* Ta4IrRhNi16 (P-1): r2SCAN meta-GGA average distance from Ir to its 12 nearest neighbors 2.602 Å